Calculated properties

Zr2AlN (R-3m) | r2SCAN+rVV10 (remark: doubtful: it includes the strain energy of another functional's geometry) | E_form: -1.21 eV/atom
ordered Hf0.5Ti0.5Sn (P4/mmm, No. 123) | LDA | E_form: -0.29 eV/atom
Cd2SnRb2Te4 (C2/m, No. 12) | PET-OMat-S (machine-learned potential) | E_form: -0.65 eV/atom
Al2ScSr (Amm2, No. 38) | LDA | E_form: -0.22 eV/atom
SnZnF6 (P312, No. 149) | GGA-PBEsol | E_form: -2.41 eV/atom
YCu4Ag (F-43m) | WC | E_form: -0.25 eV/atom
ordered Hf0.5Zr1.5Au (P4mm, No. 99) | vdW-DF-cx | E_form: -0.45 eV/atom
SbBN2 (P-4m2) | GGA-PBEsol | E_form: 0.28 eV/atom
AlMn5 (P4/mmm, No. 123) | PET-OMat-S (machine-learned potential) | E_form: -0.10 eV/atom
AlInZnSeTe3 (P1, No. 1) | HSE06 | E_form: -0.62 eV/atom
H4SnNI3 (R3, No. 146) | r²SCAN | E_form: -0.55 eV/atom
NiCuRu2 (Pmm2, No. 25) | r²SCAN | E_form: 0.15 eV/atom
AuInSb2 (P4/mmm) | LDA (remark: doubtful: it includes the strain energy of another functional's geometry) | E_form: 0.14 eV/atom
ScYO3 (Imma, No. 74) | r2SCAN+D3(BJ)-ATM | E_form: -3.84 eV/atom
ordered CdSe0.6Te0.4 (Immm, No. 71) | WC | E_form: -0.39 eV/atom
AlInCu2S2Se2 (P1, No. 1) | GGA-PBEsol | E_form: -0.59 eV/atom
GaNb2TiC3 (R3m, No. 160) | HSE06 (remark: doubtful: it includes the strain energy of another functional's geometry) | E_form: -0.15 eV/atom
ordered W0.5Mo0.5Si (P21/m, No. 11) | HSE06 | E_form: -0.25 eV/atom
K3RbN4F2 (Cm, No. 8) | GGA-PBEsol | E_form: -1.16 eV/atom
ZnNaP (P63/mmc, No. 194) | r²SCAN (remark: doubtful: it includes the strain energy of another functional's geometry) | E_form: -0.56 eV/atom
GaTi (P4/mmm, No. 123) | PET-OMAD-S (machine-learned potential) | E_form: -0.13 eV/atom
Ca4N2BrI (R-3m, No. 166) | SCAN | E_form: -1.58 eV/atom
Bi4S3O4 (Amm2, No. 38) | LAK (remark: doubtful: it includes the strain energy of another functional's geometry) | E_form: -0.98 eV/atom
YIrRh2C (P4/mmm) | MS1 | E_form: -0.35 eV/atom
CdNaKO2 (C2/m, No. 12) | r²SCAN | E_form: -1.30 eV/atom
Li4NBr (R-3m, No. 166) | HSE06 | E_form: -0.85 eV/atom
BiRa4P3H4 (R3m, No. 160) | r²SCAN | E_form: -0.72 eV/atom
Al4BNP4 (R3m, No. 160) | TM (remark: doubtful: it includes the strain energy of another functional's geometry) | E_form: -0.38 eV/atom
NaSbTe2 (P4mm, No. 99) | SCAN (remark: doubtful: it includes the strain energy of another functional's geometry) | E_form: -0.46 eV/atom
Na2KPOS3 (Cm, No. 8) | SevenNet-l3i5 (machine-learned potential) | E_form: -1.26 eV/atom
SnPb5Se6 (P-3m1, No. 164) | GGA-PBEsol | E_form: -0.52 eV/atom
Hg3CdS3Te (Pmn21, No. 31) | AM05 (remark: doubtful: it includes the strain energy of another functional's geometry) | E_form: -0.24 eV/atom